[r2SCAN] In5AlAs2Sb4 (space group P1), neutral In vacancy (site 1 of 5), 36-atom cell: average outward relaxation of the first-neighbor shell around the defect = -0.287 Å, displacement d_max of the most displaced host atom = 0.387 Å
[r²SCAN+rVV10+SOC] TaNb2MoS8 (space group Cm), neutral antisite tantalum on the niobium sublattice (site 1 of 2), 24-atom supercell, referenced to the pure elements (remark: doubtful: it includes the strain energy of another functional's geometry): formation enthalpy = 0.02 eV
[PBEsol] Zr2Si (space group I4/mcm), Pb substituting for Si, 1 in 8: electronic DOS in a window of about ±0.4 eV centered on the Fermi energy = 0.614 states/eV per atom
[WC] Sc4Pt2CuZn, (11-20) thin film, ~9 Å thick ({110} of the parent cubic lattice), outermost Cu replaced by Fe: E_vac − EF = 3.06 eV